Calculations on Co2NiPdRu4 (Amm2) with HSE06 hybrid DFT (remark: doubtful: it includes the strain energy of another functional's geometry) yield an E_f of 0.17 eV per atom. Calculations on AsCaO8PSr2 (R3m) with DFT (PBEsol) yield an E_f of -2.60 eV per atom. With r2SCAN meta-GGA, we obtain for PbHfS3 (Pm-3m) an E_f of -1.14 eV per atom. With HSE06 hybrid DFT, we obtain for BeMgO2 (I-42d) an E_f of -2.74 eV per atom.